Computed values

## NbZr14Sc (space group Amm2)
r2SCAN results
states at the Fermi level: 1.14 per eV per atom

## YAg2Al2 (space group I4/mmm)
r2SCAN results
states at the Fermi level: 0.49 per eV per atom